According to r²SCAN+SOC, Ti4SiGe3 in Cm (remark: doubtful: it includes the strain energy of another functional's geometry) has a formation energy from the elements of -0.67 eV atom⁻¹.

According to r2SCAN, tetragonal Ru₂InSn in P4/mmm has a theoretical density of 11.07 g/cm3, a mean nearest-neighbor separation of 2.769 Å, a lattice parameter a of 4.520 Å, a c-axis length of 3.199 Å and a ⟨d⟩ from the Ru site to its 12 NNs of 2.911 Å.

According to r2SCAN, wurtzite ZnS in P63mc has a lattice parameter a of 3.802 Å, a c-axis length of 6.248 Å, a theoretical density of 4.138 g/cm3, a mean nearest-neighbor separation of 2.333 Å and an average distance from S to its 4 nearest neighbors of 2.333 Å. In experiments on ZnS (P63mc), a = 3.814, c = 6.258 Å (wurtzite, 298 K) and the density is 4.09 g/cm³ (wurtzite 2H, X-ray density).

According to rVV10, GeBiTe2Se in C2 (-0.5% biaxial strain in the (001) plane) has an E_strained − E_unstrained of 0.334 meV per atom and a direction-averaged in-plane stress σip (positive for tension) of -0.330 GPa.